PET-MAD-S 1.6 (machine-learned potential) predicts that tetragonal CdK₂SiTe₄ (I4̄2m, tetragonal) has a ΔEf of -0.8 eV per atom.
HSE gives BaPb2V6O18 (C2) (+3% shear strain between [001] and [010]) a mean nearest-neighbour (NN) spacing of 1.767 Å, a shortest O–neighbor distance in the first coordination shell of 1.619 Å and a first-shell O bond distance (max.) of 1.809 Å.